Relaxed structures from a DFT study of these cases:
- C on Ga's site with added H near the interface of Al2O3 on GaN(0001)
- C on Ga's site near the interface of Al2O3 on GaN(0001)

They can include metastable forms and reference structures, such as a clean host or a free molecule. Learned potentials proposed many of the starting structures, and made any amorphous part.

A periodic cell (Al52CGa74H4N75O79, charge +2, net moment 1 μB), relaxed in r2SCAN:
285
Lattice="11.4785 0 0 -0.4415 11.47 0 -0.3313 -0.3754 23.6772" pbc="T T T"
N 7.861 5.502 0.044
N 0.795 10.095 0.043
N 8.74 2.465 0.111
N 2.528 4.01 0.086
N 10.952 4.793 0.128
N 6.541 0.181 0.229
N 0.337 1.696 0.189
N 4.752 6.267 0.165
N 6.964 8.558 0.153
N 3.908 9.371 0.188
N 1.685 7.069 0.253
N 10.046 7.837 0.298
N 9.153 10.894 0.291
Ga 5.162 1.491 0.665
Ga 2.16 2.199 0.692
Ga 7.356 3.743 0.667
Ga 4.315 4.474 0.744
Ga 2.548 10.633 0.732
Ga 8.299 0.742 0.842
Ga 10.474 3.016 0.759
Ga 1.225 5.248 0.789
Ga 9.575 6.009 0.796
Ga 6.556 6.755 0.763
Ga 3.488 7.578 0.802
Ga 0.344 8.364 0.825
Ga 5.673 9.837 0.812
Ga 10.966 11.347 0.785
Ga 8.683 9.089 0.878
N 5.191 1.457 2.665
N 2.115 2.214 2.67
N 10.504 2.986 2.72
N 7.4 3.743 2.679
N 4.313 4.501 2.714
N 1.231 5.271 2.738
N 6.537 6.799 2.732
N 3.449 7.573 2.747
N 2.549 10.637 2.706
N 10.956 11.393 2.738
N 8.288 0.71 2.777
N 9.616 6.027 2.756
N 0.36 8.343 2.773
N 8.725 9.105 2.81
N 5.657 9.871 2.757
Ga 3.439 0.955 3.321
Ga 0.358 1.719 3.339
Ga 5.646 3.229 3.323
Ga 2.556 3.987 3.342
Ga 7.844 5.511 3.349
Ga 4.773 6.282 3.34
Ga 3.879 9.369 3.342
Ga 6.51 0.2 3.355
Ga 8.73 2.501 3.36
Ga 10.946 4.761 3.368
Ga 1.688 7.048 3.358
Ga 10.058 7.815 3.364
Ga 6.956 8.58 3.388
Ga 0.802 10.134 3.372
Ga 9.178 10.903 3.369
N 6.521 0.2 5.318
N 3.432 0.962 5.295
N 0.352 1.723 5.313
N 8.746 2.492 5.332
N 5.652 3.243 5.298
N 2.55 3.995 5.312
N 10.947 4.766 5.338
N 7.858 5.535 5.317
N 4.777 6.301 5.305
N 1.689 7.042 5.316
N 10.064 7.827 5.339
N 6.97 8.603 5.345
N 3.88 9.371 5.307
N 0.794 10.137 5.338
N 9.182 10.908 5.332
Ga 11.381 -0.047 5.936
Ga 8.286 0.707 5.945
Ga 5.192 1.47 5.934
Ga 7.411 3.758 5.944
Ga 4.321 4.516 5.914
Ga 9.617 6.034 5.935
Ga 6.541 6.809 5.94
Ga 3.457 7.579 5.912
Ga 0.374 8.326 5.879
Ga 8.74 9.125 5.927
Ga 5.642 9.888 5.941
Ga 2.575 10.655 5.917
Ga 2.112 2.22 5.959
Ga 10.511 2.985 5.969
Ga 1.235 5.263 5.954
N -0.085 -0.059 7.928
N 8.292 0.698 7.913
N 5.173 1.473 7.894
N 2.099 2.218 7.937
N 7.424 3.776 7.91
N 4.313 4.534 7.87
N 1.22 5.264 7.938
N 9.629 6.062 7.935
N 6.563 6.835 7.902
N 3.458 7.59 7.869
N 0.396 8.326 7.853
N 8.771 9.136 7.913
N 5.641 9.898 7.905
N 2.565 10.653 7.9
N 10.523 2.983 7.952
Ga 0.808 10.124 8.347
Ga 10.1 7.85 8.371
Ga 6.507 0.225 8.536
Ga 8.736 2.482 8.53
Ga 5.636 3.26 8.488
Ga 2.577 3.997 8.545
Ga 4.787 6.314 8.481
Ga 1.714 7.052 8.487
Ga 6.985 8.635 8.499
Ga 3.878 9.367 8.514
Ga 3.426 0.96 8.574
Ga 0.357 1.704 8.615
Ga 10.922 4.777 8.573
Ga 7.861 5.558 8.56
Ga 9.186 10.925 8.566
N 5.618 3.27 10.416
N 4.817 6.335 10.411
N 1.883 6.892 10.436
N 7.01 8.688 10.444
N 6.464 0.266 10.488
N 3.352 0.903 10.54
N 8.733 2.49 10.474
N 2.597 3.985 10.518
N 7.861 5.576 10.541
N 10.426 8.149 10.451
N 3.84 9.379 10.468
N 0.694 9.877 10.498
N 9.2 10.961 10.535
N 0.348 1.657 10.633
N 10.881 4.775 10.573
C -0.116 8.93 10.569
Ga 7.363 3.728 11.051
Ga 4.378 4.575 11.085
Ga 1.222 5.22 11.077
Ga 6.535 6.889 11.105
Ga 3.537 7.603 11.126
Ga 5.626 9.947 11.068
Ga 8.222 0.741 11.181
Ga 5.129 1.536 11.164
Ga 10.463 2.934 11.164
Ga 8.665 9.271 11.189
Ga 2.13 2.233 11.252
Ga 2.614 10.607 11.262
Ga 11.284 -0.033 11.418
Ga 9.513 5.76 11.479
H 8.279 0.604 12.708
O 6.631 7.403 12.849
O 4.791 1.947 12.921
O 7.31 3.386 12.865
O 4.775 4.783 12.917
O 1.08 5.036 12.88
O 3.909 7.502 12.905
O 9.115 8.902 12.893
O 5.328 9.99 12.873
O 1.817 2.463 13.074
O 10.36 3.028 13.075
O -0.207 10.743 13.053
O 2.556 10.831 13.088
O 9.025 6.073 13.198
O 0.199 7.818 13.461
Al 8.173 7.667 13.741
Al 5.593 3.305 13.759
Al 5.319 8.374 13.844
Al 8.684 2.901 13.924
Al 0.472 3.609 13.856
Al 4.036 6.058 13.949
Al 0.838 6.367 14.046
Al 4.166 10.88 13.964
Al 10.669 9.158 14.081
Al 1.14 11.209 14.339
Al 2.822 2.429 14.571
O 8.648 1.303 14.726
O 2.462 6.141 14.801
O -0.303 5.157 14.869
O 6.967 8.629 14.873
O 5.524 0.473 15.009
O 4.133 3.596 15.004
Al 9.325 5.709 15.024
O 4.255 9.413 14.983
O 0.374 0.849 15.124
O 5.111 6.862 15.057
O 9.525 7.586 15.142
O 3.031 0.75 15.199
O 6.67 2.953 15.208
O 8.963 3.987 15.229
O 9.459 10.218 15.176
O 0.726 9.747 15.282
Al 10.126 0.481 15.381
O 1.363 3.157 15.404
Al 7.028 1.148 15.595
O 7.504 5.909 15.704
Al 7.987 9.627 15.96
Al 6.503 7.315 16.165
Al 7.438 4.188 16.333
Al 4.504 0.837 16.516
Al 2.421 6.483 16.541
O 7.285 11.096 16.557
Al 0.6 1.96 16.654
Al 4.333 3.958 16.747
Al -0.156 5.028 16.672
Al 4.055 9.15 16.677
O 2.564 8.218 16.841
O 10.31 1.394 16.866
O 0.744 6.462 16.899
Al 0.976 9.14 16.905
O 9.729 5.804 16.975
Al 9.593 7.593 17.073
O 7.946 8.276 17.123
O 6.153 1.427 17.204
O 3.805 2.356 17.278
O 5.91 4.492 17.39
O 3.23 5.206 17.441
O 5.304 8.037 17.361
O 10.761 8.889 17.43
O -0.051 3.513 17.534
O 3.965 10.751 17.46
O 8.496 3.801 17.802
Al 9.569 2.447 18.047
Al 7.156 0.363 18.088
O 1.506 1.371 18.104
O 1.553 9.857 18.491
Al 9.051 5.339 18.721
O 8.488 1.187 18.783
Al 3.295 2.316 18.975
O 9.688 7.206 19.004
Al 5.062 7.672 19.083
Al 10.274 9.312 19.119
Al 1.528 -0.02 19.22
Al 5.882 4.631 19.222
O 5.902 10.783 19.244
O -0.632 11.019 19.318
Al 0.301 3.456 19.418
O 2.121 3.665 19.355
Al 2.919 5.312 19.391
O 4.641 6.006 19.444
O 3.738 8.812 19.432
O 8.68 10.118 19.358
Al 4.088 10.652 19.369
O 10.563 2.182 19.531
O 10.706 4.951 19.46
O 1.668 6.638 19.462
O 3.389 0.604 19.607
Al 9.857 0.493 19.696
O 4.794 3.263 19.675
O 7.525 5.206 19.716
Al 1.935 8.442 19.66
Al -0.199 6.662 19.823
O 6.497 8.086 19.943
Al 7.111 9.679 19.866
O 0.104 8.497 20.081
O 1.576 -0.276 21.148
O 0.531 3.619 21.329
O 3.035 5.133 21.31
O 3.976 10.624 21.329
O 9.318 0.625 21.427
O 6.724 2.078 21.351
O 5.801 4.763 21.532
O 2.03 8.65 21.48
O 3.401 2.285 21.563
Al 5.233 2.933 21.558
O 8.957 3.858 21.584
O 10.781 6.318 21.564
O 7.236 9.757 21.638
Al 3.163 0.459 21.678
Al 7.598 5.131 21.652
O 8.02 6.919 21.734
O 4.826 7.643 21.747
O 10.025 9.264 21.751
Al 0.469 9.596 21.767
Al 8.343 2.131 21.894
Al 2.231 3.64 21.874
Al 10.601 4.521 21.921
Al 6.629 8.068 21.887
Al 4.475 5.895 21.974
Al 3.661 9.004 22.007
Al 9.627 7.527 22.145
Al 8.757 10.475 22.147
H -0.017 1.302 22.844
H 6.244 -0.22 22.884
H 1.348 6.722 22.909
N 3.094 0.517 23.656
N 5.261 2.87 23.656

A periodic cell (Al52CGa74H4N75O79, charge +2, net moment 1 μB), relaxed in r2SCAN:
285
Lattice="11.4785 0 0 -0.4415 11.47 0 -0.3313 -0.3754 23.6772" pbc="T T T"
N 7.858 5.499 0.042
N 0.794 10.092 0.043
N 8.739 2.461 0.109
N 2.525 4.008 0.089
N 10.952 4.79 0.127
N 6.538 0.178 0.229
N 0.336 1.692 0.19
N 4.748 6.266 0.164
N 6.961 8.557 0.152
N 3.904 9.369 0.192
N 1.683 7.066 0.256
N 10.044 7.836 0.299
N 9.153 10.893 0.288
Ga 5.159 1.488 0.665
Ga 2.158 2.196 0.693
Ga 7.353 3.739 0.663
Ga 4.313 4.472 0.743
Ga 2.544 10.632 0.735
Ga 8.298 0.739 0.84
Ga 10.472 3.011 0.756
Ga 1.222 5.246 0.792
Ga 9.572 6.005 0.791
Ga 6.553 6.753 0.759
Ga 3.484 7.576 0.805
Ga 0.342 8.362 0.826
Ga 5.671 9.835 0.813
Ga 10.964 11.343 0.786
Ga 8.681 9.088 0.875
N 5.185 1.45 2.666
N 2.111 2.208 2.674
N 10.501 2.976 2.717
N 7.395 3.733 2.674
N 4.308 4.496 2.715
N 1.228 5.269 2.745
N 9.609 6.017 2.749
N 6.53 6.794 2.727
N 2.541 10.632 2.712
N 10.953 11.385 2.74
N 8.286 0.702 2.775
N 3.44 7.57 2.755
N 0.355 8.337 2.775
N 8.719 9.101 2.804
N 5.65 9.866 2.758
Ga 3.434 0.948 3.327
Ga 0.353 1.709 3.343
Ga 5.641 3.222 3.321
Ga 2.552 3.98 3.341
Ga 7.835 5.502 3.339
Ga 4.767 6.277 3.338
Ga 3.874 9.367 3.344
Ga 6.508 0.196 3.354
Ga 8.726 2.493 3.356
Ga 10.939 4.752 3.361
Ga 1.678 7.047 3.368
Ga 10.048 7.806 3.354
Ga 6.952 8.575 3.384
Ga 0.796 10.126 3.378
Ga 9.175 10.895 3.373
N 6.519 0.195 5.316
N 3.425 0.951 5.305
N 0.35 1.707 5.319
N 8.741 2.479 5.327
N 5.641 3.233 5.295
N 2.544 3.986 5.317
N 10.941 4.75 5.329
N 7.841 5.52 5.301
N 4.765 6.295 5.307
N 1.672 7.044 5.345
N 10.045 7.809 5.318
N 6.961 8.595 5.338
N 3.875 9.37 5.313
N 0.786 10.121 5.349
N 9.183 10.895 5.336
Ga 8.287 0.695 5.947
Ga 5.189 1.46 5.937
Ga 7.404 3.745 5.937
Ga 4.317 4.507 5.912
Ga 1.22 5.246 5.936
Ga 9.601 6.018 5.924
Ga 6.537 6.802 5.933
Ga 3.457 7.581 5.901
Ga 0.324 8.321 5.888
Ga 8.735 9.106 5.934
Ga 5.644 9.884 5.938
Ga 2.563 10.645 5.93
Ga 11.38 -0.062 5.95
Ga 2.105 2.211 5.966
Ga 10.505 2.97 5.967
N 8.3 0.68 7.915
N 5.17 1.461 7.898
N 10.524 2.961 7.947
N 7.411 3.748 7.897
N 4.307 4.529 7.87
N 9.6 6.014 7.88
N 6.547 6.828 7.89
N 3.445 7.597 7.889
N 0.325 8.308 7.883
N 8.762 9.114 7.893
N 5.64 9.899 7.899
N 2.547 10.641 7.919
N -0.072 -0.081 7.953
N 2.094 2.221 7.95
N 1.208 5.261 7.955
Ga 1.684 7.055 8.318
Ga 0.792 10.083 8.381
Ga 6.516 0.222 8.542
Ga 8.735 2.467 8.53
Ga 5.633 3.25 8.492
Ga 2.576 3.999 8.548
Ga 7.842 5.532 8.546
Ga 4.785 6.306 8.473
Ga 10.033 7.785 8.496
Ga 6.983 8.63 8.5
Ga 3.891 9.386 8.52
Ga 3.422 0.958 8.575
Ga 0.351 1.689 8.631
Ga 10.888 4.761 8.566
Ga 9.189 10.887 8.561
N 5.616 3.283 10.418
N 4.794 6.341 10.405
N 9.823 7.68 10.419
N 6.998 8.688 10.436
N 6.491 0.283 10.501
N 3.37 0.952 10.544
N 8.744 2.476 10.472
N 2.574 4.066 10.52
N 7.819 5.536 10.513
N 3.902 9.419 10.476
N 0.961 9.62 10.547
N 9.238 10.894 10.518
N 0.351 1.644 10.647
N 10.87 4.779 10.551
N 1.632 7.258 10.583
C 1.176 8.423 10.668
Ga 7.382 3.73 11.056
Ga 4.381 4.582 11.097
Ga 1.16 5.229 11.076
Ga 6.557 6.882 11.084
Ga 3.689 7.666 11.149
Ga 8.771 9.136 11.127
Ga 5.702 9.961 11.083
Ga 8.269 0.712 11.174
Ga 5.158 1.561 11.177
Ga 10.46 2.963 11.163
Ga 2.123 2.266 11.252
Ga 9.527 5.998 11.35
Ga 2.704 10.674 11.287
Ga 11.242 -0.032 11.453
H 8.375 0.59 12.7
O 6.626 7.414 12.833
O 4.789 1.976 12.927
O 7.316 3.363 12.867
O 4.793 4.802 12.915
O 1.102 5.091 12.872
O 3.89 7.507 12.927
O 9.118 8.966 12.916
O 5.345 9.987 12.881
O -0.161 10.748 13.036
O 1.833 2.515 13.07
O 10.385 3.03 13.073
O 2.598 10.856 13.109
O 9.023 6.106 13.155
O 0.216 7.849 13.444
Al 8.188 7.688 13.707
Al 5.609 3.323 13.763
Al 8.711 2.91 13.908
Al 0.479 3.644 13.851
Al 5.343 8.371 13.857
Al 4.038 6.049 13.97
Al 4.201 10.87 13.976
Al 0.839 6.403 14.059
Al 10.658 9.171 14.061
Al 1.162 11.23 14.352
Al 2.829 2.463 14.575
O 8.65 1.32 14.728
O -0.302 5.173 14.849
O 2.462 6.156 14.812
O 6.979 8.63 14.868
O 5.526 0.49 15.01
O 4.131 3.646 15.003
Al 9.316 5.723 14.966
O 4.276 9.411 14.995
O 0.376 0.868 15.11
O 5.122 6.866 15.058
O 9.543 7.595 15.134
O 3.023 0.79 15.218
O 6.657 2.97 15.226
O 8.967 4 15.212
O 9.477 10.235 15.187
O 0.747 9.767 15.284
Al 10.13 0.497 15.382
O 1.362 3.183 15.401
Al 7.03 1.166 15.599
O 7.51 5.917 15.695
Al 7.999 9.636 15.951
Al 6.52 7.322 16.165
Al 7.45 4.204 16.33
Al 4.503 0.851 16.518
O 7.286 11.102 16.549
Al 0.607 1.975 16.649
Al 2.415 6.489 16.552
Al -0.17 5.034 16.657
Al 4.061 9.152 16.688
Al 4.345 3.979 16.752
O 2.566 8.223 16.849
O 10.319 1.405 16.866
O 0.735 6.466 16.885
Al 0.983 9.158 16.905
O 9.724 5.809 16.974
Al 9.606 7.596 17.054
O 7.959 8.284 17.116
O 6.154 1.43 17.209
O 3.814 2.377 17.275
O 5.92 4.513 17.396
O 3.234 5.218 17.45
O 5.314 8.039 17.363
O 10.771 8.892 17.427
O -0.048 3.525 17.532
O 3.965 10.759 17.458
O 8.501 3.804 17.797
Al 9.57 2.451 18.048
Al 7.159 0.361 18.084
O 1.513 1.381 18.101
O 1.559 9.867 18.494
Al 9.055 5.347 18.715
O 8.492 1.187 18.778
Al 3.294 2.323 18.97
O 9.694 7.217 19.004
Al 5.066 7.674 19.084
Al 10.273 9.309 19.114
Al 1.528 -0.012 19.218
Al 5.885 4.637 19.227
O 5.904 10.784 19.242
O -0.63 11.02 19.312
Al 0.301 3.463 19.415
O 2.122 3.671 19.356
Al 2.92 5.317 19.394
O 3.742 8.816 19.428
O 8.682 10.12 19.36
Al 4.088 10.658 19.368
O 10.567 2.184 19.528
O 10.704 4.956 19.466
O 4.642 6.011 19.454
O 1.669 6.644 19.457
O 3.391 0.612 19.607
Al 9.86 0.494 19.693
O 4.794 3.269 19.676
O 7.531 5.21 19.718
Al 1.938 8.448 19.658
Al -0.198 6.668 19.823
O 6.5 8.088 19.945
Al 7.112 9.681 19.866
O 0.108 8.504 20.082
O 1.575 -0.273 21.147
O 6.724 2.08 21.35
O 0.532 3.62 21.329
O 3.031 5.136 21.313
O 3.976 10.627 21.329
O 9.32 0.627 21.424
O 5.802 4.765 21.532
O 2.033 8.653 21.479
O 3.401 2.287 21.568
Al 5.232 2.934 21.555
O 8.958 3.857 21.586
O 10.785 6.322 21.567
O 7.236 9.759 21.639
Al 3.162 0.462 21.677
Al 7.6 5.131 21.651
O 8.021 6.92 21.736
O 4.826 7.647 21.749
O 10.025 9.265 21.752
Al 0.469 9.596 21.764
Al 8.343 2.131 21.892
Al 2.23 3.64 21.875
Al 10.602 4.523 21.916
Al 6.63 8.069 21.886
Al 4.474 5.898 21.971
Al 3.661 9.007 22.009
Al 9.628 7.529 22.145
Al 8.758 10.476 22.144
H -0.016 1.295 22.845
H 6.241 -0.223 22.884
H 1.346 6.718 22.912
N 3.092 0.514 23.658
N 5.259 2.867 23.656

A periodic cell (Al52CGa74H4N75O79, charge +2, net moment 1 μB), relaxed in r2SCAN:
285
Lattice="11.4785 0 0 -0.4415 11.47 0 -0.3313 -0.3754 23.6772" pbc="T T T"
N 7.862 5.497 0.046
N 0.796 10.091 0.038
N 8.74 2.462 0.111
N 2.528 4.004 0.083
N 10.952 4.789 0.116
N 6.54 0.176 0.232
N 0.337 1.693 0.186
N 4.754 6.262 0.163
N 1.689 7.063 0.248
N 6.966 8.554 0.152
N 3.91 9.367 0.183
N 10.046 7.834 0.293
N 9.152 10.893 0.282
Ga 5.157 1.487 0.669
Ga 2.16 2.194 0.694
Ga 7.353 3.741 0.669
Ga 4.311 4.473 0.745
Ga 2.548 10.629 0.73
Ga 8.3 0.738 0.843
Ga 10.475 3.015 0.757
Ga 1.223 5.244 0.785
Ga 9.577 6.007 0.791
Ga 6.556 6.753 0.765
Ga 3.489 7.576 0.8
Ga 0.344 8.361 0.818
Ga 5.671 9.832 0.815
Ga 10.965 11.343 0.781
Ga 8.684 9.089 0.874
N 5.191 1.45 2.669
N 2.118 2.207 2.672
N 10.507 2.98 2.718
N 7.401 3.736 2.679
N 4.313 4.497 2.715
N 1.233 5.265 2.735
N 9.617 6.018 2.748
N 6.538 6.794 2.732
N 3.45 7.569 2.746
N 2.552 10.63 2.703
N 10.957 11.387 2.731
N 8.292 0.702 2.777
N 0.362 8.337 2.763
N 8.727 9.101 2.803
N 5.656 9.863 2.76
Ga 3.441 0.943 3.339
Ga 5.649 3.22 3.335
Ga 6.515 0.192 3.367
Ga 0.361 1.706 3.352
Ga 8.735 2.492 3.368
Ga 2.556 3.978 3.354
Ga 10.949 4.753 3.378
Ga 7.849 5.503 3.359
Ga 4.774 6.276 3.353
Ga 1.688 7.043 3.366
Ga 10.061 7.806 3.364
Ga 6.964 8.574 3.4
Ga 3.88 9.363 3.361
Ga 0.806 10.126 3.374
Ga 9.186 10.893 3.386
N 6.524 0.193 5.32
N 3.432 0.951 5.305
N 0.356 1.708 5.316
N 8.748 2.483 5.329
N 5.651 3.237 5.3
N 2.548 3.993 5.318
N 10.949 4.758 5.341
N 7.857 5.528 5.317
N 4.77 6.3 5.311
N 1.683 7.043 5.318
N 10.062 7.814 5.317
N 6.975 8.597 5.348
N 3.879 9.368 5.32
N 0.797 10.13 5.321
N 9.192 10.894 5.341
Ga 4.32 4.512 5.931
Ga 3.445 7.579 5.933
Ga 0.355 8.334 5.888
Ga -0.081 -0.066 5.969
Ga 8.293 0.697 5.959
Ga 5.192 1.462 5.955
Ga 2.111 2.217 5.979
Ga 10.514 2.973 5.981
Ga 7.413 3.751 5.959
Ga 1.231 5.267 5.97
Ga 9.618 6.035 5.955
Ga 6.537 6.806 5.955
Ga 8.753 9.105 5.955
Ga 5.646 9.882 5.959
Ga 2.558 10.645 5.957
N 0.366 8.331 7.825
N -0.059 -0.084 7.941
N 8.302 0.684 7.913
N 5.179 1.466 7.904
N 2.105 2.228 7.944
N 10.531 2.962 7.945
N 7.428 3.764 7.911
N 4.315 4.532 7.876
N 9.627 6.05 7.927
N 6.546 6.828 7.903
N 3.431 7.593 7.897
N 8.79 9.103 7.922
N 5.652 9.89 7.91
N 2.545 10.642 7.924
N 1.218 5.285 7.959
Ga 8.745 2.467 8.548
Ga 5.642 3.256 8.511
Ga 4.771 6.316 8.501
Ga 1.67 7.087 8.462
Ga 10.119 7.821 8.485
Ga 7.001 8.624 8.518
Ga 3.886 9.379 8.535
Ga 0.797 10.076 8.493
Ga 6.52 0.218 8.558
Ga 3.424 0.953 8.593
Ga 0.365 1.681 8.636
Ga 2.575 4.009 8.561
Ga 10.91 4.754 8.582
Ga 7.857 5.553 8.569
Ga 9.203 10.902 8.566
N 5.631 3.291 10.433
N 4.732 6.378 10.424
N 7.082 8.671 10.448
N 6.493 0.264 10.502
N 3.354 0.913 10.548
N 8.747 2.47 10.481
N 2.559 4.08 10.522
N 7.875 5.605 10.53
N 10.523 7.893 10.526
N 3.889 9.399 10.471
N 0.737 9.66 10.536
N 9.238 10.909 10.505
N 0.369 1.589 10.629
N 10.877 4.736 10.551
N 1.428 7.314 10.557
C 0.387 8.296 10.641
Ga 1.156 5.328 11.043
Ga 7.409 3.758 11.061
Ga 4.369 4.594 11.091
Ga 6.514 6.895 11.09
Ga 3.443 7.666 11.125
Ga 8.875 9.143 11.096
Ga 5.691 9.932 11.076
Ga 8.282 0.692 11.182
Ga 5.142 1.534 11.173
Ga 2.118 2.259 11.232
Ga 10.488 2.901 11.165
Ga 2.552 10.562 11.225
Ga 9.626 6.01 11.344
Ga -0.516 11.217 11.309
H 8.335 0.579 12.709
O 6.605 7.4 12.841
O 4.795 1.964 12.926
O 7.326 3.385 12.869
O 4.789 4.798 12.913
O 1.085 5.103 12.851
O 3.849 7.498 12.896
O 9.136 8.924 12.884
O 5.342 9.979 12.871
O 1.837 2.523 13.055
O 10.394 3.026 13.073
O 9.058 6.122 13.127
O -0.185 10.729 13.056
O 2.569 10.84 13.069
O 0.224 7.857 13.498
Al 5.61 3.321 13.749
Al 8.173 7.683 13.692
Al 0.491 3.642 13.825
Al 5.308 8.372 13.828
Al 8.724 2.906 13.894
Al 4.024 6.056 13.944
Al 4.175 10.879 13.935
Al 0.848 6.389 14.058
Al 10.66 9.198 14.053
Al 1.158 11.211 14.315
Al 2.832 2.451 14.551
O 8.656 1.322 14.727
O -0.301 5.175 14.849
O 2.459 6.136 14.819
Al 9.323 5.725 14.949
O 6.97 8.632 14.856
O 5.533 0.465 14.993
O 4.13 3.629 14.993
O 5.099 6.875 15.044
O 4.242 9.414 14.967
O 0.391 0.854 15.115
O 9.522 7.586 15.131
O 3.037 0.775 15.188
O 6.654 2.963 15.217
O 8.967 4.004 15.199
O 9.469 10.228 15.174
O 0.752 9.769 15.294
Al 10.139 0.493 15.36
O 1.362 3.174 15.39
Al 7.029 1.159 15.579
O 7.502 5.915 15.676
Al 7.99 9.63 15.939
Al 6.507 7.321 16.137
Al 7.451 4.2 16.308
Al 4.504 0.836 16.489
O 7.287 11.097 16.542
Al 0.611 1.967 16.634
Al -0.174 5.022 16.649
Al 2.415 6.473 16.555
Al 4.345 3.964 16.733
Al 4.052 9.146 16.657
O 10.324 1.391 16.858
O 0.741 6.437 16.917
O 2.562 8.209 16.855
Al 0.985 9.151 16.905
O 9.722 5.804 16.976
Al 9.594 7.591 17.04
O 7.951 8.285 17.113
O 6.148 1.421 17.193
O 3.812 2.362 17.259
O 5.306 8.039 17.349
O 5.918 4.506 17.38
O 10.772 8.877 17.424
O 3.959 10.748 17.447
O -0.053 3.515 17.531
O 3.241 5.203 17.454
O 8.498 3.795 17.786
Al 9.569 2.44 18.033
Al 7.154 0.357 18.067
O 1.519 1.386 18.107
O 1.561 9.861 18.497
Al 9.053 5.337 18.704
O 8.488 1.179 18.771
Al 3.273 2.308 18.94
O 9.692 7.21 19.008
Al 5.065 7.67 19.067
Al 10.271 9.298 19.106
Al 1.526 -0.019 19.216
Al 5.883 4.629 19.199
O 5.902 10.78 19.232
Al 4.085 10.651 19.348
O -0.631 11.013 19.306
Al 0.297 3.451 19.406
O 2.119 3.662 19.363
Al 2.923 5.307 19.386
O 3.744 8.808 19.439
O 8.684 10.112 19.371
O 10.56 2.176 19.523
O 10.695 4.942 19.482
O 4.646 6.007 19.455
O 1.671 6.635 19.468
O 3.39 0.606 19.607
Al 9.856 0.486 19.684
O 4.79 3.265 19.666
O 7.525 5.199 19.71
Al 1.939 8.439 19.655
Al -0.198 6.66 19.815
O 6.495 8.083 19.94
Al 7.107 9.678 19.857
O 0.107 8.499 20.082
O 1.573 -0.274 21.147
O 0.53 3.603 21.33
O 3.035 5.129 21.313
O 3.981 10.626 21.327
O 9.317 0.625 21.421
O 6.717 2.068 21.36
Al 5.226 2.932 21.531
O 5.803 4.755 21.542
O 2.032 8.649 21.479
O 3.409 2.282 21.574
O 8.952 3.852 21.586
Al 7.597 5.125 21.633
O 10.788 6.32 21.566
O 7.23 9.754 21.635
Al 3.167 0.457 21.663
O 8.018 6.913 21.734
O 4.829 7.64 21.755
O 10.025 9.261 21.756
Al 0.469 9.592 21.754
Al 8.341 2.126 21.886
Al 2.232 3.632 21.86
Al 10.601 4.519 21.894
Al 6.628 8.064 21.876
Al 4.478 5.891 21.961
Al 3.665 9.004 21.993
Al 9.628 7.524 22.135
Al 8.755 10.472 22.133
H -0.013 1.301 22.841
H 6.241 -0.223 22.887
H 1.353 6.715 22.904
N 3.095 0.511 23.656
N 5.262 2.864 23.662
